Formula, System, Method, Remark, gas-phase electronic energy component of the Gibbs free energy of activation at 25 °C [kJ mol⁻¹], Implicit solvation term in ΔG‡ (25 °C) [kJ mol⁻¹], Zero-point correction to the Gibbs free energy barrier at 25 °C [kJ mol⁻¹], "ΔH‡_thermal (25 °C, excl. ZPE) [kJ mol⁻¹]", Entropy term (-TΔS) of the free energy barrier at 25 °C [kJ mol⁻¹]
the aqueous cleavage of the Si-O bond of Si(OSiH3)2(NH2)-OSiH3 (a cluster model of silicon oxynitride) by acid hydrolysis with H3O⁺, "3 further explicit waters, etchant at 1 mol/L, associative path", ωB97M-V/SMD//B3LYP-D4, this method missed its lab check, -95.6, 37.7, 21.3, -6.2, 70.1
SiF₃-H + HO₂⁻ reaction (Si–H oxidation in water), "1 M etchant, +3 explicit H2O, multi-step oxidation", ωB97M-V/SMD//B3LYP-D4, "this method missed its lab check; probably too high, as this functional overestimates saddles with a long O-O bond", 91.4, 16.6, -16.2, 3.7, -8.9
"aqueous-phase Zn–O bond scission by HCl in the Zn(OH)(H₂O)₂–OSn(OH)₃ cluster model of In-, Ga-, Zn- or Sn-based oxides (IGZO, ITO, etc.)", "extra explicit H2O: 3, etchant: 1 mol/L, preassociated, pathway: metal binds incoming ligand first", ωB97M-V/SMD//B3LYP-D4, "this method missed its lab check; the metal has fewer neighbors than in many solids, so may react far more easily than its film; the metal may hold too few waters; ωB97M-V's barriers on metals are below measured ones; forms with a further bridge, which can be much lower, were left out", 11.5, 7.3, -1.0, -2.5, 5.8
Si-N bond scission by aqueous H₃PO₄ in Si(OH)F₂-NHSiH₃ (a model cluster for Si3N4), "explicit solvation by 3 further H2O, 1 mol dm⁻³ etchant, by an associative mechanism", ωB97M-V/SMD//B3LYP-D4, this method missed its lab check; ωB97M-V's Si-N barriers are far below those from measured etch rates, -106.7, 64.4, 9.8, -7.8, 73.0
the aqueous cleavage of the Hf-O bond of Hf(OH)3-OHf(OH)3 (a cluster model of HfO2) by HF2⁻ with NH4⁺, "3 further explicit waters, etchant at 1 mol/L, its parts already together, a path on which the metal first binds the new group", ωB97M-V/SMD//B3LYP-D4, "this method missed its lab check; the metal has fewer neighbors than in many solids, so may react far more easily than its film; the metal may hold too few waters; ωB97M-V's barriers on metals are below measured ones; forms with a further bridge, which can be much lower, were left out", 43.9, 46.4, -5.1, -2.2, 4.1
Si–N scission reaction between F⁻ and a water-solvated silicon nitride cluster (Si(NH₂)(OH)₂-NH₂), "explicit solvation by 3 further H2O, 1 mol dm⁻³ etchant, by an associative mechanism", ωB97M-V/SMD//B3LYP-D4, this method missed its lab check; ωB97M-V's Si-N barriers are far below those from measured etch rates, -78.7, 58.4, 18.1, -7.1, 67.9
Si–N scission reaction between F⁻ and a water-solvated silicon nitride cluster (Si(OH)₃-NHSi(OH)₃), "explicit solvation by 3 further H2O, 1 mol dm⁻³ etchant, by an associative mechanism", ωB97M-V/SMD//B3LYP-D4, this method missed its lab check; ωB97M-V's Si-N barriers are far below those from measured etch rates, -149.6, 118.1, 13.5, -11.1, 81.2
wet-etch step in which H₃PO₄ in water breaks the In-O bond of the In₂O₃ cluster model In(OH)F(H₂O)-OIn(OH)₂(H₂O), "1 M etchant, 3 more waters treated explicitly, bond from the metal to the incoming group forms first", ωB97M-V/SMD//B3LYP-D4, "this method missed its lab check; the metal has fewer neighbors than in many solids, so may react far more easily than its film; the metal may hold too few waters; ωB97M-V's barriers on metals are below measured ones; forms with a further bridge, which can be much lower, were left out", 86.6, -39.4, -2.2, -2.4, 4.4
the aqueous cleavage of the Y-O bond of Y(OH)2(H2O)-OSi(OH)3 (a cluster model of a silicate of Y) by HF with H3O⁺, "3 further explicit waters, etchant at 1 mol/L, its parts already together, a path on which the metal first binds the new group", ωB97M-V/SMD//B3LYP-D4, "this method missed its lab check; the metal has fewer neighbors than in many solids, so may react far more easily than its film; the metal may hold too few waters; ωB97M-V's barriers on metals are below measured ones; forms with a further bridge, which can be much lower, were left out", 79.8, -38.3, 4.2, -5.5, 11.5
the aqueous cleavage of the Ta-O bond of TaO(OH)2-OTaO(OH)2 (a cluster model of Ta2O5) by F⁻, "3 further explicit waters, etchant at 1 mol/L, a path on which the metal first binds the new group", ωB97M-V/SMD//B3LYP-D4, "this method missed its lab check; the metal has fewer neighbors than in many solids, so may react far more easily than its film; the metal may hold too few waters; ωB97M-V's barriers on metals are below measured ones; forms with a further bridge, which can be much lower, were left out", 113.7, -47.1, -4.2, 1.3, -6.6
aqueous-phase hydrolysis of the Si-O linkage by H₃O⁺ in the Si(OH)₃-OSiH₃ cluster representing SiO₂, "no further explicit waters, etchant at 1 mol/L, associative path", ωB97M-V/SMD//B3LYP-D4, "this method missed its lab check; with so few waters the separated reactants lie too high, so the etchant seems too reactive", -150.3, 190.0, 1.0, 0.0, 35.5
Ge-Ge bond cleavage in GeH₂(GeH₃)-GeH₃ (a cluster model of germanium) by NH₂O⁻ in aqueous solution, "reactants plus 3 explicit H2O, etchant conc. 1 M, direct non-adduct route", ωB97M-V/SMD//B3LYP-D4, this method missed its lab check; ωB97M-V's barriers for Ge and SiGe are far above those from measured etch rates, 51.9, 26.4, -10.0, 2.8, 45.5
"SiH₂F-GeH₃ + HO₂⁻ reaction in aqueous solution (Si–Ge bond oxidation, SiGe cluster model)", "1 M etchant, +3 explicit H2O, multi-step oxidation", ωB97M-V/SMD//B3LYP-D4, "this method missed its lab check; another path, with a much lower barrier, may be taken instead; ωB97M-V's barriers for Ge and SiGe are far above those from measured etch rates", 17.2, 22.1, -4.9, -0.7, 2.7
Si-Si bond oxidation by Br₂ in water (silicon cluster model Si(OH)₃-SiH₃), "concerted oxidation with 3 additional explicit waters, etchant concentration 1 mol L⁻¹", ωB97M-V/SMD//B3LYP-D4, this method missed its lab check, -2.0, 21.9, 7.5, -1.0, 56.3
Si-N bond scission by aqueous HF in Si(NH₂)₃-NH₂ (a model cluster for Si3N4), "explicit solvation by 3 further H2O, 1 mol dm⁻³ etchant, by an associative mechanism", ωB97M-V/SMD//B3LYP-D4, this method missed its lab check; ωB97M-V's Si-N barriers are far below those from measured etch rates, 19.5, 13.9, -12.3, 3.6, -8.2
aqueous cleavage of the Si-N bond of Si(NH2)2F-NHSiH3 (a cluster model of silicon nitride) by acetic acid, "explicit solvation by 3 further H2O, 1 mol dm⁻³ etchant, by an associative mechanism", ωB97M-V/SMD//B3LYP-D4, "this method missed its lab check; probably overstates the barrier, as another protonated group would leave first; ωB97M-V's Si-N barriers are far below those from measured etch rates", 53.8, 1.6, -9.2, 0.4, -1.0